Calculated properties

compound; symmetry; theory; atomic volume [Å3/atom]
hexagonal MoBa₃Se₅; P-62m, no. 189; r2SCAN meta-GGA; 28.2